Mg2Sc2Cu in I4/mmm, (110) surface, 4.6 Å film / HSE06 / calculated band gap 0.0 eV
SrGeOSe2 in P212121 / r2SCAN / hole mass (harmonic mean over directions) 0.792 m_e
Ta-Nb compound TaNb2 in I4/mmm, (001) surface plane, thickness t = 19.7 Å / MACE-MPA-0 (machine-learned potential) / surface energy 2.2 J/m²
Zr2SeTe3 in P-3m1, sheet, 1 layer / HSE06+D3(BJ) (remark: doubtful: it includes the strain energy of another functional's geometry) / formation energy -1.0 eV per atom
V3Cu in Pm-3n, Cr substituting for V, 1 in 24 / PBEsol / density of states within about 0.4 eV of the Fermi level 1.354 states/eV per atom / spin polarisation near the Fermi level 1.50 % / largest spin moment on one atom 0.175 μB
Ti-Ir-Zn-Ga compound TiIrZnGa in F-43m, (110) surface plane, thickness t = 6.5 Å / MS-PBEl / work function 4.3 eV
beryllium cadmium zinc selenide (Be2CdZn2Se5) in R3m / HSE06 / calculated widest gap near the Fermi level 2.434 eV / calculated gap between filled and empty levels 2.434 eV
Fe-Pt-Au compound FePt2Au in R-3m, (11-20) surface plane, thickness t = 6.9 Å / HSE12s / density of states within about 0.2 eV of the Fermi level 0.307 states/eV per atom / spin polarisation near the Fermi level -0.96 % / largest spin moment on one atom 3.581 μB
yttrium cobalt phosphide (YCo2P2) in P4/nmm, (100) surface plane, thickness t = 7.7 Å / PBEsol / magnetic moment 0.0 μB per atom
Ba-Cu compound BaCu in R-3m, (11-20) surface plane, thickness t = 4.4 Å / r²SCAN+SOC (remark: doubtful: it includes the strain energy of another functional's geometry) / surface energy 0.5 J/m²
Ta-Co compound TaCo in P21/m / r2SCAN / lattice constant a 3.014 Å / lattice constant b 3.938 Å / lattice constant c 4.976 Å / density 14.15 g/cm³ / mean distance to the nearest neighbour 2.529 Å / mean distance from Ta to its 7 nearest neighbours 2.569 Å
Cs2Cu2SSe in Amm2 / PET-OMat-S (machine-learned potential) / shear modulus (Hill average) 6.25 GPa / Young's modulus (Hill average) 16.43 GPa / Poisson's ratio (Hill average) 0.314 / longitudinal speed of sound in a polycrystal 2.439 km/s / transverse speed of sound in a polycrystal 1.270 km/s / elastic Debye temperature 128.2 K